compound	case	method	hafnium–nitrogen separation along the bond to the leaving group [Å]	absolute value of the imaginary frequency [1/cm]
transition state in the aqueous cleavage of the Hf-N bond of HfF3-NHHf(OH)3 (a cluster model of the oxidised surface of a nitride of Hf) by water	3 further explicit waters, in pure water, hydrolysis; at this point: Hf-N breaks	B3LYP-D4/C-PCM	3.513	72